Simulation summary

Q: What does PBE0-D3(BJ) give for the gas-phase reaction IrCl(cod) → Ir(cod) + Cl (cod: 1,5-cyclooctadiene)?
A: The Ir-Cl internuclear distance to the outgoing ligand in the undissociated reactant is 2.269 angstrom, the total Wiberg-Mayer bond index to the leaving ligand is 0.57, the relaxed bond stiffness (inverse compliance) of the bond being cleaved is 218 N/m, the q_Bader(LG), reactant (LG = leaving group) is -0.57 e and the vertical electronic dissociation energy (unrelaxed fragments) is 480 kJ mol⁻¹.